First-principles data

Crystal, Symmetry, Functional, Result
Ag9Zn2Si2, "I-43m, cubic", "r²SCAN, quasi-harmonic to first order", direction-averaged linear expansion coefficient α_L(300 K) computed with the r2SCAN functional 22.5 ppm/°C; average Grüneisen parameter at 300 K (r2SCAN) 2.64; constant-volume thermal pressure coefficient at 300 K from the r2SCAN functional 6.45 MPa/K
CaPt3O6, "Cmmm, orthorhombic", "r²SCAN, quasi-harmonic to first order", direction-averaged linear expansion coefficient α_L(300 K) computed with the r2SCAN functional 5.2 ppm/°C; r²SCAN mean coefficient of linear thermal expansion (CLTE) between 300 and 1000 K 6.7 ppm/°C; average Grüneisen parameter at 300 K (r2SCAN) 1.22; constant-volume thermal pressure coefficient at 300 K from the r2SCAN functional 3.13 MPa/K
Co2VSb, Fm-3m, "r²SCAN, quasi-harmonic to first order", direction-averaged linear expansion coefficient α_L(300 K) computed with the r2SCAN functional 10.3 ppm/°C; r²SCAN mean coefficient of linear thermal expansion (CLTE) between 300 and 1000 K 11.0 ppm/°C; average Grüneisen parameter at 300 K (r2SCAN) 1.96; constant-volume thermal pressure coefficient at 300 K from the r2SCAN functional 5.70 MPa/K
Ca3Ga4O9, Cmm2, "r²SCAN, quasi-harmonic to first order", direction-averaged linear expansion coefficient α_L(300 K) computed with the r2SCAN functional 7.2 ppm/°C; r²SCAN mean coefficient of linear thermal expansion (CLTE) between 300 and 1000 K 8.6 ppm/°C; average Grüneisen parameter at 300 K (r2SCAN) 0.92; constant-volume thermal pressure coefficient at 300 K from the r2SCAN functional 2.19 MPa/K